Computed values

| compound | system | functional | remark | result |
|---|---|---|---|---|
| beta-gallia | Pd(Ga), Ga site, CN = 6 (O), d_avg = 2.00 Å, M = 0 μB (q = +1), 1 μB (q = 0) | HISS | this method missed its lab check | (0/1+) level relative to the valence band maximum 2.78 eV; (0/1+) level's depth below the conduction band minimum 2.61 eV |
| MoS2 (2H polytype, P63/mmc) containing 7.7×10²⁰ W atoms per cm³ on 4.17% of its Mo lattice sites | bulk layered structure, periodically repeated neutral impurities, r2SCAN+rVV10 lattice of the pure host, spin-orbit coupling not included | r2SCAN on r2SCAN+rVV10 geometries | not checked against measurements | theoretical host bandgap before doping 1.030 eV; theoretical eigenvalue gap between occupied and empty bands of the doped system on the k-mesh used 1.029 eV |